Computed values

hexagonal silver thorium fluoride (Ag2ThF6) [P-62m, no. 189] was studied in HSE06, where its theoretical bandgap energy equals 4.54 eV.

β-MnS [F-43m, no. 216] was studied in HSE06, where its theoretical bandgap energy equals 3.50 eV.

laitakarite (Bi4Se3) [R-3m] was studied in HSE06, where its theoretical bandgap energy equals 0.00 eV.

Within r2SCAN, rhombohedral lanthanum gold antimonide (LaAu5Sb2) [R3, no. 146] is found to have a theoretical bandgap energy of 0.00 eV.

orthorhombic lithium lead oxide (Li2PbO2) [Imm2, no. 44] was studied in HSE06+D3, where its theoretical bandgap energy equals 3.00 eV.

Within HSE06, hexagonal rubidium actinium sulfide (RbAcS2) [P6_3/mmc, no. 194] is found to have a theoretical bandgap energy of 3.79 eV.

Within G0W0 with spin-orbit coupling, rhombohedral Lu3SeSF5 [R3m, no. 160] is found to have a theoretical bandgap energy of 4.17 eV.

tetragonal manganese zinc antimonide (Mn2ZnSb2) [P4_2/nmc, no. 137] was studied in HSE06, where its theoretical bandgap energy equals 0.82 eV.